Calculated properties

We ran DFT (PBEsol) on H4FeO2Br2 (C2/m, #12) (90° spin spiral) and found that its magnetic moment per atom is 0.00 μB per atom.
We ran r2SCAN meta-GGA on CrFe5Pd2 (I4/mmm) (on the lattice of CrFe5Cu2) (remark: doubtful) and found that its magnetic moment per atom is 1.32 μB per atom.
When Hg2PdTi (P4/mmm, #123) is calculated with AM05 (remark: not the ground state), the magnetic moment per atom is 0.35 μB per atom.
When HfTiCoSi2 (I-4m2) is calculated with DFT-LDA, the magnetic moment per atom is 0.14 μB per atom.
When ZrMnZn3Hg (R3m) (+0.8% uniaxial strain along [0001]) is calculated with HSE06 hybrid DFT, the magnetic moment per atom is 0.30 μB per atom.
We ran MS-B86bl on ScIrCoGe (F-43m) (at 15 GPa) (remark: doubtful: a reported test of magnetic order or of stability may not show what is said of it) and found that its magnetic moment per atom is 0.25 μB per atom.
When Ni5PtCoFe (Pmm2, #25) is calculated with HSEsol, the magnetic moment per atom is 1.20 μB per atom.
When Al2Rh4FeHg (P4/mmm, #123) is calculated with N12, the magnetic moment per atom is 0.54 μB per atom.
When DyPtPb (F-43m) (on the lattice of DyAuPb) is calculated with r2SCAN meta-GGA, the magnetic moment per atom is 1.69 μB per atom.
We ran DFT (PBEsol) on PuCoC2 (Amm2) (+2.25% biaxial strain in the (001) plane, other dimensions held) and found that its magnetic moment per atom is 1.20 μB per atom.
We ran AM05 on Ga2Ni4FeMn (P4/mmm, #123) (+3% uniaxial deformation along [001]) and found that its magnetic moment per atom is 0.94 μB per atom.
When MnCuKCl6 (P312, #149) is calculated with DFT (PBEsol), the magnetic moment per atom is 0.33 μB per atom.